First-principles data

r2SCAN meta-GGA predicts that YbC2 (I4/mmm) has a 5d-projected local density of states at the Fermi level per eV per ytterbium atom of 0.12, a 4f-projected local density of states at the Fermi level per eV per ytterbium atom of 2.85 and a 2p-projected local density of states at the Fermi level per eV per carbon atom of 0.083.
r2SCAN meta-GGA gives Tm2Al3Si2 (C2/m) a 5d-projected local density of states at the Fermi level per eV per thulium atom of 0.42, a 3p-projected local density of states at the Fermi level per eV per aluminum atom of 0.16 and a 3p-projected local density of states at the Fermi level per eV per silicon atom of 0.14.
r2SCAN meta-GGA gives Ti3FeAl3Ge2 (P-62m) a 3d-projected local density of states at the Fermi level per eV per titanium atom of 1.00, a 3d-projected local density of states at the Fermi level per eV per iron atom of 0.52, a 3p-projected local density of states at the Fermi level per eV per aluminum atom of 0.11, a 4s-projected local density of states at the Fermi level per eV per germanium atom of 0.005 and a 4p-projected local density of states at the Fermi level per eV per germanium atom of 0.050.
r2SCAN meta-GGA predicts that Ca2MnZn3Ge4 (P-4m2) has a 3d-projected local density of states at the Fermi level per eV per calcium atom of 0.11, a 3d-projected local density of states at the Fermi level per eV per manganese atom of 0.14, a 3d-projected local density of states at the Fermi level per eV per zinc atom of 0.008, a 4s-projected local density of states at the Fermi level per eV per germanium atom of 0.027 and a 4p-projected local density of states at the Fermi level per eV per germanium atom of 0.19.
r2SCAN meta-GGA predicts that YbRh6As4 (P-6m2) has a 5d-projected local density of states at the Fermi level per eV per ytterbium atom of 0.20, a 4f-projected local density of states at the Fermi level per eV per ytterbium atom of 3.61, a 4d-projected local density of states at the Fermi level per eV per rhodium atom of 0.52, a 4s-projected local density of states at the Fermi level per eV per arsenic atom of 0.026 and a 4p-projected local density of states at the Fermi level per eV per arsenic atom of 0.23.
r2SCAN meta-GGA gives Ni4Pt5Zn (P4/mmm) a 3d-projected local density of states at the Fermi level per eV per nickel atom of 1.19, a 5d-projected local density of states at the Fermi level per eV per platinum atom of 0.47 and a 3d-projected local density of states at the Fermi level per eV per zinc atom of 0.011.
r2SCAN meta-GGA predicts that Co2Pt (C2/m) has a 3d-projected local density of states at the Fermi level per eV per cobalt atom of 0.84 and a 5d-projected local density of states at the Fermi level per eV per platinum atom of 0.34.
r2SCAN meta-GGA gives HfTiNi2Cu2Ga2 (P-4m2) a 5d-projected local density of states at the Fermi level per eV per hafnium atom of 0.61, a 3d-projected local density of states at the Fermi level per eV per titanium atom of 0.76, a 3d-projected local density of states at the Fermi level per eV per nickel atom of 0.40, a 3d-projected local density of states at the Fermi level per eV per copper atom of 0.14, a 4s-projected local density of states at the Fermi level per eV per gallium atom of 0.011 and a 4p-projected local density of states at the Fermi level per eV per gallium atom of 0.20.
r2SCAN meta-GGA predicts that Pu2Ti2O5S2 (I4/mmm) has a 6d-projected local density of states at the Fermi level per eV per plutonium atom of 0.034, a 5f-projected local density of states at the Fermi level per eV per plutonium atom of 0.23, a 3d-projected local density of states at the Fermi level per eV per titanium atom of 0.11, a 2p-projected local density of states at the Fermi level per eV per oxygen atom of 0.002 and a 3p-projected local density of states at the Fermi level per eV per sulfur atom of 0.022.
r2SCAN meta-GGA gives In5Sb (P-62m) a 5s-projected local density of states at the Fermi level per eV per indium atom of 0.13, a 5p-projected local density of states at the Fermi level per eV per indium atom of 0.36, a 5s-projected local density of states at the Fermi level per eV per antimony atom of 0.044 and a 5p-projected local density of states at the Fermi level per eV per antimony atom of 0.61.
r2SCAN meta-GGA gives CaPtAl9 (P63/mmc) a 3d-projected local density of states at the Fermi level per eV per calcium atom of 0.26, a 5d-projected local density of states at the Fermi level per eV per platinum atom of 0.13 and a 3p-projected local density of states at the Fermi level per eV per aluminum atom of 0.20.
r2SCAN meta-GGA gives Sc6Co5Zn (Immm) a 3d-projected local density of states at the Fermi level per eV per scandium atom of 0.44, a 3d-projected local density of states at the Fermi level per eV per cobalt atom of 0.19 and a 3d-projected local density of states at the Fermi level per eV per zinc atom of 0.018.